According to optB88-vdW//rev-vdW-DF2, the (111) orthorhombic HfSi surface (Pnma, no. 62) (outer planes as cut: Si/Hf/Si/Hf at depths of 0.0/0.7/0.8/1.1 Å, axes: 6.9 × 3.8 × 5.2 Å) (remark: not checked against measurements) has an E_surf of 1.91 J/m^2.
According to RPBE//rev-vdW-DF2, the reaction SiH3Cl(g) → 3/4 Si(s) + 1/4 SiCl4(g) + 3/2 H2(g) (remark: not checked against measurements) has a reaction energy (electronic) of -0.01 eV, a Gibbs free energy of reaction at 200 °C and 1 bar partial pressure of each gas of -0.33 eV, a Gibbs free energy of reaction at 300 °C and 1 bar partial pressure of each gas of -0.39 eV and a Gibbs free energy of reaction at 400 °C and 1 bar partial pressure of each gas of -0.45 eV.
At the transition-state theory on rev-vdW-DF2//r2SCAN+rVV10 level, the reaction [C5H15N2Si]* + Ru(tmm)(CO)3 → [C5H15N2Si]Ru(tmm)(CO)2* + CO (Ru(tmm)(CO)3 = tricarbonyl(trimethylenemethane)ruthenium) at a full inhibitor layer of tris(dimethylamino)(methyl)silane (bound by SiMe(NMe2)3 + H* → SiC5H15N2* + C2H7N; 0.7 per nm²) on methylated a-SiO2 (SiOCH model) with 2.8 Si-CH3 and 1.4 OH per nm² (1.45 nm² supercell, gas pressure 10 Pa) (remark: not checked against measurements; an unconfirmed saddle; one patch of a glass that a learned potential made; the slab may have a lower form; with estimated vibrations) shows a log10 of net reaction events per site per second at 150 °C, disregarding competing reactions of -19.2, a log10 of net reaction events per site per second at 250 °C, disregarding competing reactions of -15.7 and a log10 of net reaction events per site per second at 350 °C, disregarding competing reactions of -13.2.
According to optB88-vdW//rev-vdW-DF2, CH3CH2CH2* → CH3CHCH2* + H* on Ni/Si-terminated NiSi(111) (remark: the same calculation in rev-vdW-DF2 missed its lab check; the barrier may be too low, as DFT didn't follow the whole path) has a forward activation barrier from the adsorbed reactant of 1.44 eV.
At the HSE06 on r2SCAN geometries level, an In atom (bonded to 6 O; 3.70 Å from the defect) at an O vacancy holding one H (charge -1; as H on metal; the missing O was bonded to 3 Ga; nearest metals Ga at 1.6 Å, In at 1.8 Å, Ga at 2.1 Å, Ga at 3.1 Å and Ga at 3.4 Å) in a-In-Ga-O (cation ratio In:Ga = 1:5) (remark: such values missed their lab check, which had only other elements; a learned potential made the glass; metals trap two of the electrons, and in HSE06 such forms are almost never as stable as charge +1; the sign means little, as η is near 1) shows a QCC C_Q for In-115 of 231 MHz.
At the CCSD(T)//ωB97X-D3(BJ) level, the gas-phase dissociative electron attachment e⁻ + SiMe(OEt) → Si(OEt) + CH3⁻ (remark: not checked against measurements) shows a thermochemical threshold at 0 K of 3.08 eV.
At the harmonic transition-state theory on rev-vdW-DF2 level, HCN* → CN* + H* on Si/Ti-terminated Ti5Si3(0001) (remark: this method missed its lab check on barriers; the program warned about an electronic state) shows a base-10 logarithm of the forward reaction rate constant in s⁻¹ at 200 °C of -4.1, a base-10 logarithm of the forward reaction rate constant in s⁻¹ at 300 °C of -1.0, a base-10 logarithm of the forward reaction rate constant in s⁻¹ at 400 °C of 1.2, a log10 kb (s⁻¹ per site, unit coverages) at 300 °C of -3.0 and a base-10 logarithm of the reactive sticking coefficient at 300 °C of 0.0.
According to r2SCAN, an H that isn't a hydroxyl's at interstitial H (charge 0; with a neutral H atom or a hole on O) in amorphous InGaZnO4 quenched at 270 K/ps (remark: a learned potential made the glass; such forms are almost never the stable ones; some sites aren't minima in HSE06; most sites ionize in HSE06) has a mean ¹H Fermi contact hyperfine coupling across 8 sites of 775 MHz, a ¹H isotropic hyperfine coupling a_iso (lowest of 8 sites) of 527 MHz, a highest isotropic hyperfine constant a_iso of ¹H across 8 sites of 1005 MHz and a 1σ spread in A_iso(¹H) across 8 sites of 176 MHz.
According to PBEsol, vacancy-compensated Sc-doped Pca2₁ ZrO2, Sc on 6.25% of cation sites and vacancies on 1.56% of O sites (coherently strained (111) film, +2% biaxial, disorder represented by one Zr30Sc2O63 quasirandom cell, single ferroelectric domain, 1-axis long, 3-axis parallel to the fluorite-referenced polarization) (remark: not checked against measurements) has an e33 of -1.29 C m⁻², an e31 of -2.16 C m⁻², an e32 of -1.94 C m⁻², an e15 of -0.32 C m⁻² and an e24 of 0.85 C m⁻².
According to rev-vdW-DF2, the surface reaction AlH(N(CH3)3)(ads) → AlH(ads) + N(CH3)3(ads) on W(110) (remark: this method puts whole depositions too far uphill) has a reaction energy E_rxn, non-interacting separate adsorbates of 0.47 eV.
According to B3LYP-D4/C-PCM with 12 explicit outer waters, the aqueous [Cu(H2O)6]³⁺ ion (octahedral, spin multiplicity 3) (remark: a species often fell apart among outer waters) has a mean Cu–O(H2O) bond length of 2.000 Å, a count of donated hydrogen bonds to outer-sphere water of 12 and a H-bond count with outer waters (solute as acceptor) of 1.
According to ωB97M-V/SMD//B3LYP-D4, the aqueous-phase reaction of In(OH)2(OInF2(H2O))(H2O) with H2O to give InF2(OH)(H2O) and In(OH)3(H2O) (1 M undissociated species in pure water, implicit solvent only) (remark: checked against only a few measurements) has a Gibbs free energy change for the reaction at 25 °C of 40.4 kJ mol⁻¹ and an electronic reaction energy of 69.8 kJ mol⁻¹.
According to ωB97M-V/SMD//B3LYP-D4, the first transition state in the aqueous cleavage of the Ga-Sb bond of Ga(OH)2(H2O)-SbH2 (a cluster model of GaSb) by acid hydrolysis with H3O⁺ (3 further explicit waters, etchant at 1 mol/L, hydrolysis; at this point: 3 H transfers) has a Wiberg bond index of the Ga–Sb bond to the leaving group of 0.84, a central Ga atomic charge (IAO) of 1.10 e and a charge of the departing Sb atom in the intrinsic atomic orbital basis of 0.43 e.
According to LAK + Boltzmann transport, Si-terminated C54 TiSi2(010) roughened by a half-monolayer strip of its own atoms between two straight steps (cut with its top layer 0.72 Å above the next (Ti) layer, steps about 12.8 Å apart, 122 Å² surface cell, with a the shortest axis and c the longest) (remark: the same calculation in r2SCAN missed its lab check on pure metals; the bare face reconstructs in this cell) has a complement of the specularity parameter, 1 - p (0 for specular scattering) of 0.561, a resistivity increase due to surface scattering times film thickness, per surface, for thick films, averaged over the direction of current flow of 10.86 μΩ cm nm, a thick-film resistivity increase times thickness per surface for current along [100], parallel to the steps of 5.98 μΩ cm nm and a Δρ⊥·t per surface in the large-thickness limit (current across the steps, along [001]) of 15.98 μΩ cm nm.
At the RPBE level, the Σ17 (223)[1-10] symmetric tilt grain boundary in L12 Al3Sc (remark: not checked against measurements) shows a GB energy of 0.687 J/m^2.
At the DD-RSH-CAM level, a Ge substitutional on Se in monoclinic As2Se3 (occupying 4e with 2 As neighbours at an average 2.43 Å) shows a trap level Et − Ev (2+/0) of 0.60 eV and a trap depth Ec − Et (2+/0) of 1.59 eV.